Simulation summary

| Compound | Space group | System | Method | Result |
|---|---|---|---|---|
| Li3ScAs2 | P-3m1, no. 164 | - | HSE06 hybrid DFT | formation energy per atom -1.06 eV per atom |
| calcite-type MgCO3 | - | +0.75% biaxial strain parallel to (0001) | WC | electron effective mass 1.19 m_e |
| FeO2 | P42nm, no. 102 | [100] axis strained uniaxially by -0.8% | mTASK | magnetic moment per atom 0.00 μB per atom |
| CaRe2O8 | P-3m1 | on the lattice of CaMn2O8 | DD-RSH-CAM | calculated direct band gap 7.588 eV |